First-principles data

When ordered InP$_{0.25}$As$_{0.5}$Sb$_{0.25}$ in Cm is calculated with PET-MAD-S 1.6+D3(BJ) (machine-learned potential) (remark: without LO-TO splitting), the top zone-centre optical mode is 306 cm⁻¹.